DFT results

Q: What does GFN1-xTB (tight binding) give for Cu2ClBr (P3m1) (+1.6% biaxial strain in the (0001) plane, other dimensions held)?
A: The orientationally averaged effective hole mass (harmonic average) is 3.832 m0, the strain energy is 4.164 meV/atom and the mean in-plane stress σ_∥ (positive = tensile) is 1.777 GPa.